crystal & system & functional & remark & result \\
\hline
reaction MoHCp(CO)3* → MoCp(CO)3* + H* on Mo(110) precovered with 11.4 O per nm² & slab area 1.75 × 10⁻¹⁴ cm² per cell & harmonic transition-state theory on optB88-vdW//rev-vdW-DF2 & the same calculation in rev-vdW-DF2 missed its lab check on clean surfaces' barriers; a bond is so stretched that an adsorbate may be little more than its pieces; it may split as it lands; the layer has a lower arrangement that the search missed; may be too fast, as any rise to the separated fragments isn't counted & log10 of the forward rate constant in s⁻¹ at 200 °C 5.7; log10 of the forward rate constant in s⁻¹ at 300 °C 7.0; log10 of the forward rate constant in s⁻¹ at 400 °C 7.9 \\
reaction Ir(MeCp)(chd)* → Ir(cyclo[CH2CHCHCHCHCH])(MeCp)* + H* on Ir(211) precovered with 7.7 CO per nm² & 1.82 nm² cell, chd: 1,3-cyclohexadiene & harmonic transition-state theory on RPBE//rev-vdW-DF2 & an adsorbate's ring lies on the surface, and has nearly left its metal; may be too fast, as any rise to the separated fragments isn't counted; the reactant is unbound in this method, so this means little & log10 of the forward rate constant in s⁻¹ at 200 °C 12.8; log10 of the forward rate constant in s⁻¹ at 300 °C 12.8; log10 of the forward rate constant in s⁻¹ at 400 °C 12.8 \\
dissociation of adsorbed Rh(hfac)(CO)$_{2}$ into adsorbed Rh(hfac)(CO) and adsorbed CO on Rh(211) carrying 11.2 preadsorbed B atoms per nm² & 1.78 nm² cell, hfac: hexafluoroacetylacetonate & harmonic transition-state theory on rev-vdW-DF2 & this method missed its lab check on clean surfaces' barriers; may be too fast, as any rise to the separated fragments isn't counted & log10 of the forward rate constant in s⁻¹ at 200 °C 11.6; log10 of the forward rate constant in s⁻¹ at 300 °C 11.9; log10 of the forward rate constant in s⁻¹ at 400 °C 12.1; log10 of the fraction of gas-phase collisions with the surface that lead to reaction at 300 °C 0.0 \\
RuOF₄* → RuF₄* + O* on Ru(0001) precovered with 4.9 C₂H₅/nm² & periodic surface cell of 1.02 square nanometres & harmonic transition-state theory on optB88-vdW//rev-vdW-DF2 & the same calculation in rev-vdW-DF2 missed its lab check on clean surfaces' barriers; the layer has a lower arrangement that the search missed; the saddle has no imaginary mode on a rigid slab; the search may have missed a lower arrangement of the layer; may be too fast, as any rise to the separated fragments isn't counted & log10 of the forward rate constant in s⁻¹ at 200 °C 10.4; log10 of the forward rate constant in s⁻¹ at 300 °C 10.8; log10 of the forward rate constant in s⁻¹ at 400 °C 11.1 \\